Calculated properties

We ran DFT (r2SCAN) on interstitial Ag in tetragonal PbTiO3 (P4mm) and found that its net atomic charge of Ag from Bader analysis, defect charge state +3 is 1.05 e and its net atomic charge of Ag from Bader analysis, defect charge state +1 is 0.49 e.